First-principles data

Task: estimate the transition-state theory on ωB97M-V//r2SCAN+rVV10 result for the reaction O-InMe2* + H2O → O-InMe(OH)* + CH4 (co-reactant's ligand exchange; following O-H* + InMe3 → O-InMe2* + CH4; the grafted In is bonded to one O and one OH of the surface) on α-cristobalite SiO2(101) with 4.9 Q3 silanols (single Si-OH) per nm² (1.63 nm² slab cell) (remark: r2SCAN+rVV10 missed its lab check on barriers).
Answer: log10 of the reaction rate per free site in s⁻¹ from the gas at 1 Torr and 100 °C -5.1, log10 of the reaction rate per free site in s⁻¹ from the gas at 1 Torr and 200 °C -3.6, log10 of the reaction rate per free site in s⁻¹ from the gas at 1 Torr and 300 °C -2.6, log10 of the reaction rate per free site in s⁻¹ from the gas at 1 Torr and 400 °C -1.8, log10 of the surface reaction rate constant in s⁻¹, starting from the adsorbed state, at 100 °C -2.5 and log10 of the surface reaction rate constant in s⁻¹, starting from the adsorbed state, at 200 °C 0.8

Task: estimate the transition-state theory on RPBE//r2SCAN+rVV10 result for the reaction H2(g) + F* → H* + HF(g) (exchange with a surface group; the two bonds swap partners) at a surface Si atom on F-covered Si(001)-2×1 (2.36 nm² cell) (remark: not checked against measurements).
Answer: log10 of the reaction rate per free site in s⁻¹ from the gas at 1 Torr and 400 °C -12.0, log10 of the reaction rate per free site in s⁻¹ from the gas at 1 Torr and 600 °C -8.3, log10 of the reaction rate per free site in s⁻¹ from the gas at 1 Torr and 800 °C -5.9 and log10 of the reaction rate per free site in s⁻¹ from the gas at 1 Torr and 1000 °C -4.3

Q: What does transition-state theory on HSE06-D3(BJ)//r2SCAN+rVV10 with a ωB97M-V cluster correction give for the etch step (*Ge)2GeF2 + HF(g) → (*Ge)GeF3 + *GeH (HF breaking the Ge-Ge back bond; once the site has reacted with 1 HF) on Ge(111) surface with each topmost Ge atom bonded to one H atom (periodic slab with a lateral area of 1.25 nm²) (remark: r2SCAN+rVV10 missed its lab check on barriers)?
A: The log10 of the reaction rate per free site in s⁻¹ from the gas phase at 1 Torr and 25 °C is -21.9, the log10 of the reaction rate per free site in s⁻¹ from the gas phase at 1 Torr and 250 °C is -11.3, the log10 of the reaction rate per free site in s⁻¹ from the gas phase at 1 Torr and 600 °C is -5.5, the log10 k (k in s⁻¹, reaction from the adsorbed state, 25 °C) is -18.3, the log10 k (k in s⁻¹, reaction from the adsorbed state, 250 °C) is -5.2 and the log10 k (k in s⁻¹, reaction from the adsorbed state, 600 °C) is 1.7.

Q: What does transition-state theory on ωB97M-V//r2SCAN+rVV10 give for the etch step (*Si)2(*SiH)GeH + HF(g) → (*Si)2GeHF + *SiH2 (HF breaking the Ge-Si dimer bond) on Si0.5Ge0.5(100)-(2×1) surface, each dimer atom capped by one H (reactant-state bonds at one Ge centre: r(Ge–H) = 1.54 Å, r(Ge–Si) = 2.40/2.41/2.44 Å, cell area = 1.22 nm²) (remark: r2SCAN+rVV10 missed its lab check on barriers; one random arrangement of the alloy)?
A: The log10 of the reaction rate per free site (s⁻¹) from the gas at 1 Torr and 25 °C is -23.2, the log10 of the reaction rate per free site (s⁻¹) from the gas at 1 Torr and 250 °C is -11.8, the log10 of the reaction rate per free site (s⁻¹) from the gas at 1 Torr and 600 °C is -5.6 and the log10 of the surface reaction rate constant in s⁻¹ at 25 °C, from the adsorbed state is -16.4.

Q: What does transition-state theory on ωB97M-V//r2SCAN+rVV10 give for the reaction O-InMe2* + H2O → O-InMe(OH)* + CH4 (co-reactant's ligand exchange; following O-H* + InMe3 → O-InMe2* + CH4; the grafted In is bonded to one O and one OH of the surface) on bixbyite In2O3(111) with a bridging hydroxyl coverage of 3.4 OH/nm² (1.78 nm² slab cell) (remark: r2SCAN+rVV10 missed its lab check on barriers; a higher saddle may lie on the way; the barrier may be largely the molecule's release from another site)?
A: The log10 of the reaction rate per free site in s⁻¹ from the gas at 1 Torr and 200 °C is -3.9, the log10 of the reaction rate per free site in s⁻¹ from the gas at 1 Torr and 300 °C is -2.8, the log10 of the reaction rate per free site in s⁻¹ from the gas at 1 Torr and 400 °C is -2.0, the log10 of the surface reaction rate constant in s⁻¹, starting from the adsorbed state, at 100 °C is -7.6, the log10 of the surface reaction rate constant in s⁻¹, starting from the adsorbed state, at 200 °C is -3.2 and the log10 of the surface reaction rate constant in s⁻¹, starting from the adsorbed state, at 300 °C is -0.3.